DFT results

Calculations on Sc₄FeI₄ [Ibam] with r²SCAN+rVV10 yield a binding energy of chains of 191 meV/Å and a binding energy of chains without the dispersion term of 30 meV/Å.